First-principles data

AgCuAl2S4 (space group I-42m, No. 121)
functional: r²SCAN+rVV10
cell volume per atom: 19.5 Å^3/atom